Calculated properties

Q: What does r2SCAN+U give for Mg2MnGeO6 in R-3 (remark: the magnetic order is undecided)?
A: The magnetic moment per atom is 0.30 μB/atom.

Q: What does DFT-r2SCAN give for the (112) surface of Na2DyTcO6 in P21/c (remark: perhaps lowered by a distortion)?
A: The specific surface energy is 0.85 J/m^2.

Q: What does DFT-r2SCAN give for SrAl2C2 in Pnma?
A: The elastic shear modulus is 97 GPa and the modulus of elasticity is 230 GPa.

Q: What does DFT-r2SCAN give for NiTiO3 in Imm2?
A: The calculated density is 4.93 g/cm^3, the formation energy ΔE_cp relative to the most competing phases is 81 meV per atom and the energy of cohesion is 5.97 eV per atom.
Measurements on NiTiO3 (R-3) find a density of 5.08 g/cm³.

Q: What does DFT-r2SCAN give for Cr4AlB5 in Cmcm (remark: the magnetic order is undecided)?
A: The magnetic moment per atom is 0.00 μB/atom.

Q: What does HSE06 with spin-orbit coupling where it matters, at 300 K give for Be2Ga5P5Se2 in Imm2 (carriers: holes)?
A: The HSE06 hole DOS mass is 0.77 m_0.

Q: What does r2SCAN+rVV10 give for cubic perovskite RbPaO3?
A: The elastic shear modulus is 72 GPa and the modulus of elasticity is 186 GPa.

Task: estimate the G0W0@r2SCAN result for GaOF in Pmmn.
Answer: one-shot GW band gap 6.18 eV